{"formula": "alpha-Al2O3", "sg": "R-3c, no. 167", "case": "substitutional Br impurity at the O site, charge +1", "xc": "r2SCAN meta-GGA", "mean Bader charge on 2 Al atoms at 2.2 Å from the defect centre [e]": 2.48, "mean Bader charge on 2 Al atoms at 2.3 Å from the defect centre [e]": 2.49, "mean Bader charge on 6 O atoms at 2.7 Å from the defect centre [e]": -1.67, "mean Bader charge on 4 O atoms at 2.8 Å from the defect centre [e]": -1.67, "QTAIM charge of a single O atom 2.9 Å away from the defect centre [e]": -1.67, "mean Bader charge on 2 O atoms at 3.9 Å from the defect centre [e]": -1.67}